a rearranged form of bare β-Si3N4(0001), after adsorbing 6.0 HF per nm², 1.50 nm² cell / HSE06//r²SCAN+rVV10 (remark: a rebuilt layer, which a real surface needn't reach) / vacuum-level shift ΔE_vac from the unmodified surface, with the slab-interior potential as reference -0.26 eV
HfF4(100), ligand transfer F* + TiCl4 → Cl* + TiFCl3, which hands Cl to a top Hf atom (originally bonded to 6 F; already with 1 Cl in place of as many F), 1.52 nm² cell / HSE06-D3(BJ)//r²SCAN+rVV10 (remark: r2SCAN+rVV10 missed its lab check on barriers; a lower path may exist; a more strongly bound state lies off this path; the barrier may be largely the molecule's release from another site) / largest cumulative energy rise from any state to a later one on the reaction and desorption pathway 1.08 eV
gaseous TiCl3(dmae)⁻, doublet, anion of: trichloro(2-dimethylaminoethoxo)titanium / ωB97X-D3(BJ) / energy of zero-point vibrations 4.081 eV
aqueous cleavage of the Ge-Ge bond of GeH(GeH₃)₂-GeH₃ (a cluster model of germanium) by acid hydrolysis with H₃O⁺, 3 extra explicit H2O, [etchant] = 1 M, direct, adduct-free alternative to the lowest pathway found / LC-ωPBE-D3(BJ)/SMD//B3LYP-D4 (remark: this method missed its lab check; ωB97M-V's barriers for Ge and SiGe are far above those from measured etch rates) / overall free-energy barrier ΔG‡ (25 °C, largest climb from the reactants or any earlier minimum) 200.5 kJ mol⁻¹
CaF₂ [Fm3̄m], indium-vacancy pair (InCa–VCa), at the global minimum of its migration energy profile / DFT (PBEsol) (remark: not checked against measurements) / lowest principal value of the force dipole tensor at defect charge q = -1, Fermi level at the top of the valence band (positive when it dilates the crystal) 2.2 eV / middle of the three eigenvalues of the elastic dipole P, charge state q = -1, Fermi level pinned at the VBM, P > 0 for expansion 3.8 eV / highest elastic dipole principal value for the defect with charge -1, Fermi level at the top of the valence band (expansion positive) 3.8 eV
aqueous scission of the silicon–oxygen bond in SiF₃-OSi(OH)₃ (a molecular model for SiO₂) by H₃PO₄ in the presence of H₃O⁺, microsolvated by 3 additional H2O, c(preassociated etchant) = 1 mol/L, associative path / PBE0-D3(BJ)/SMD//B3LYP-D4 (remark: this method missed its lab check; in ωB97M-V/SMD it lies below a neighboring minimum, so is no barrier from that side; a structure keeps a stray imaginary mode; the vibrations don't confirm a saddle) / Gibbs free energy change at 25 °C from the isolated reactants to the third transition state (transfer of hydrogen) 47.9 kJ mol⁻¹
amorphous-phase InGaZnO₄, reaction Ga-O + NH3 → Ga-NH2 + H-O of one molecule with one Ga-O bond, one site chosen for a low-lying TS, bond length 1.91 Å, attacked Ga neighbors: 5 O, leaving O neighbors: 2 Ga + 1 In, angles to the bond: 104°, 105° / r²SCAN+rVV10 (remark: barely checked against measurements; a learned potential made the glass; other bonds change too; probably about 0.2 eV too low, to judge by coupled cluster on molecules; the search is unsure in glasses with a metal) / TS energy (relative to the isolated molecule and bare glass) 0.17 eV
Pd at the Σ5 (210)[001] symmetric tilt grain boundary in fcc Rh, one solute atom per 0.81 nm² / DFT (PBEsol) (remark: only its sign in r2SCAN was checked against measurements) / Rice-Wang strengthening energy per solute atom (positive = strengthening, negative = embrittling), solute in its most stable site on either fracture surface -0.42 eV